{"formula": "gaseous HSCH2CH2SH", "case": "name: 1,2-ethanedithiol", "xc": "binary-encounter-Bethe (BEB) theory on Hartree-Fock orbitals with an ωB97M-V threshold", "remark": "not checked against measurements", "70 eV total electron ionisation (EI) cross-section [Å²]": 13.0, "100 eV total electron ionisation (EI) cross-section [Å²]": 12.3, "200 eV total electron ionisation (EI) cross-section [Å²]": 9.44, "500 eV total electron ionisation (EI) cross-section [Å²]": 5.37, "1000 eV total electron ionisation (EI) cross-section [Å²]": 3.21}
{"formula": "gaseous SiH(NCO)", "case": "name: hydrido(isocyanato)silicon", "xc": "binary-encounter-Bethe (BEB) theory on Hartree-Fock orbitals with an ωB97M-V threshold", "remark": "not checked against measurements", "70 eV total electron ionisation (EI) cross-section [Å²]": 7.67, "100 eV total electron ionisation (EI) cross-section [Å²]": 7.49, "200 eV total electron ionisation (EI) cross-section [Å²]": 6.01, "500 eV total electron ionisation (EI) cross-section [Å²]": 3.57, "1000 eV total electron ionisation (EI) cross-section [Å²]": 2.17}
{"formula": "gaseous TaH2F2", "case": "name: difluorodihydridotantalum", "xc": "binary-encounter-Bethe (BEB) theory on Hartree-Fock orbitals with an ωB97M-V threshold", "remark": "not checked against measurements; Hartree-Fock's electronic state may differ from DFT's", "70 eV total electron ionisation (EI) cross-section [Å²]": 6.75, "100 eV total electron ionisation (EI) cross-section [Å²]": 6.84, "200 eV total electron ionisation (EI) cross-section [Å²]": 5.84, "500 eV total electron ionisation (EI) cross-section [Å²]": 3.68, "1000 eV total electron ionisation (EI) cross-section [Å²]": 2.30}
{"formula": "gaseous SnMe(vinyl)", "case": "name: methyl(vinyl)tin", "xc": "binary-encounter-Bethe (BEB) theory on Hartree-Fock orbitals with an ωB97M-V threshold", "remark": "not checked against measurements", "70 eV total electron ionisation (EI) cross-section [Å²]": 12.5, "100 eV total electron ionisation (EI) cross-section [Å²]": 11.7, "200 eV total electron ionisation (EI) cross-section [Å²]": 8.85, "500 eV total electron ionisation (EI) cross-section [Å²]": 4.99, "1000 eV total electron ionisation (EI) cross-section [Å²]": 2.98}
{"formula": "gaseous TaH2Cl2", "case": "name: dichlorodihydridotantalum", "xc": "binary-encounter-Bethe (BEB) theory on Hartree-Fock orbitals with an ωB97M-V threshold", "remark": "not checked against measurements; Hartree-Fock's electronic state may differ from DFT's", "70 eV total electron ionisation (EI) cross-section [Å²]": 11.2, "100 eV total electron ionisation (EI) cross-section [Å²]": 10.8, "200 eV total electron ionisation (EI) cross-section [Å²]": 8.39, "500 eV total electron ionisation (EI) cross-section [Å²]": 4.84, "1000 eV total electron ionisation (EI) cross-section [Å²]": 2.92}
{"formula": "gaseous hmds", "case": "name: bis(trimethylsilyl)aminyl radical", "xc": "binary-encounter-Bethe (BEB) theory on Hartree-Fock orbitals with an ωB97M-V threshold", "remark": "not checked against measurements", "70 eV total electron ionisation (EI) cross-section [Å²]": 24.9, "100 eV total electron ionisation (EI) cross-section [Å²]": 24.1, "200 eV total electron ionisation (EI) cross-section [Å²]": 18.9, "500 eV total electron ionisation (EI) cross-section [Å²]": 10.9, "1000 eV total electron ionisation (EI) cross-section [Å²]": 6.59}
{"formula": "gaseous Sb(OEt)3", "case": "name: triethoxoantimony", "xc": "binary-encounter-Bethe (BEB) theory on Hartree-Fock orbitals with an ωB97M-V threshold", "remark": "not checked against measurements", "70 eV total electron ionisation (EI) cross-section [Å²]": 23.6, "100 eV total electron ionisation (EI) cross-section [Å²]": 23.4, "200 eV total electron ionisation (EI) cross-section [Å²]": 19.0, "500 eV total electron ionisation (EI) cross-section [Å²]": 11.3, "1000 eV total electron ionisation (EI) cross-section [Å²]": 6.92}
{"formula": "gaseous WF2", "case": "name: tungsten difluoride", "xc": "binary-encounter-Bethe (BEB) theory on Hartree-Fock orbitals with an ωB97M-V threshold", "remark": "not checked against measurements; Hartree-Fock's electronic state may differ from DFT's; a ground state's spin is unsure", "70 eV total electron ionisation (EI) cross-section [Å²]": 6.20, "100 eV total electron ionisation (EI) cross-section [Å²]": 6.30, "200 eV total electron ionisation (EI) cross-section [Å²]": 5.43, "500 eV total electron ionisation (EI) cross-section [Å²]": 3.45, "1000 eV total electron ionisation (EI) cross-section [Å²]": 2.17}